AgCuO2 (Pmna) / DFT (LDA) (remark: doubtful: it includes the strain energy of another functional's geometry) / relative energy E_rel (reference: Pmmm structure) 22.36 meV/atom